{"compound": "diamond cubic Si", "space_group": "Fd-3m", "system": "C on Si's site next to In on Si's site, charge -1, atom: Si with 3 Si at 2.33 to 2.35 Å and 1 In at 2.56 Å, 2.6 Å from the defect", "method": "r2SCAN ΔSCF", "remark": "such values missed their lab check; one k-point can split like atoms by about 0.3 eV; the frozen core may make Si's shifts 10 to 20% too large", "Si 2p BE shift vs. pristine crystal [eV]": -0.79, "initial-state contribution to the Si 2p core-level shift relative to the perfect crystal [eV]": -0.72, "final-state contribution to the Si 2p core-level shift relative to the perfect crystal [eV]": -0.07}